crystal	space group	functional	result
Mg2Pb2SeTe3	Fmm2	DFT (PBE)	harmonic average of the effective mass of holes over crystal directions 0.464 m0
InGa2Al3N6	P3m1	DFT (PBEsol)	lattice parameter a 3.199 angstrom; lattice parameter c 15.64 angstrom; ρ_calc 5.022 g cm⁻³; avg. NN distance r_NN 1.926 angstrom; minimum first-shell distance around Al 1.892 angstrom; maximum first-shell bond length around aluminum 1.934 angstrom